First-principles data

compound & system & functional & remark & energy for the molecule to squeeze through the adlayer, with the gas-phase molecule as zero [eV] \\
\hline
H2 adsorbed on Mo(321) precovered with 10.8 F per nm² & 1.11 nm² cell & rev-vdW-DF2 & a rough estimate, and no saddle & 0.36 \\